cubic Sr2MgFeO6 (Fm-3m) | r2SCAN+U | average volume per atom 11.6 Å^3/atom
rhombohedral GdYO2 (R-3m) | r2SCAN | shortest Gd–O distance 2.23 Å | shortest Y–O distance 2.32 Å
monoclinic Na2Pb3US6 (C2/m) | r2SCAN+rVV10 | density-of-states mass of conduction electrons 11 m0 | electron effective density of states (Nc) at 300 K 8.8e+20 cm^-3 | energy separation to the next conduction band of the same spin 0.02 eV | effective mass (holes) 12 m0 | DOS effective mass m*_DOS (holes) 6.1 m0 | effective valence band density of states (300 K) 3.8e+20 cm^-3
monoclinic CoRh2Te6 (C2/m) | r2SCAN+rVV10 | C46 10.1 GPa
CuSnTeO6 (C2/c) | r2SCAN | magnitude of ms(Cu) with SOC 0.71 μ_B
orthorhombic ScHf2NiIr2Al3 (Amm2) | r2SCAN | incompressibility 160 GPa
orthorhombic YCu6Au6 (Immm) | r2SCAN | mean imaginary part of the interband dielectric function from 800 to 2500 nm 55
monoclinic Bi2InS4Cl (C2/m) | r2SCAN+rVV10 | n(Bi 6s) per atom summed over filled states 1.9 | centre of gravity of the occupied Bi 6s states with respect to the top of the valence band -9.53 eV | n(Bi 6p) per atom summed over filled states 2.1 | n(In 5s) per atom summed over filled states 0.9 | centre of gravity of the occupied In 5s states with respect to the top of the valence band -5.88 eV | n(In 5p) per atom summed over filled states 1.6
Hf2Fe2CoIrAl2 (P-4m2) | r2SCAN | principal EFG component Vzz at the Hf site 6.26 ×10²¹ V/m² | ηQ(Hf) 0.85 | Hf quadrupolar coupling constant CQ (absolute value) 510 MHz | highest-frequency Hf NQR line 101 MHz | principal EFG component Vzz at the Co site -0.30 ×10²¹ V/m² | ηQ(Co) 0.00
Y4AuS2 (Cmcm) | r2SCAN | incompressibility 82 GPa
monoclinic KPb2IO6 (P2_1/c) | r2SCAN | calculated minimum direct band gap with spin-orbit coupling 3.45 eV
monoclinic Ba3PtGe3 (C2/m) | r2SCAN | n(Ba 5p) per atom summed over filled states 6.0 | band center ε_5p − EF of occupied Ba states -13.86 eV | n(Pt 5d) per atom summed over filled states 9.1 | band center ε_5d − EF of occupied Pt states -3.26 eV | n(Ge 4s) per atom summed over filled states 1.6 | band center ε_4s − EF of occupied Ge states -8.06 eV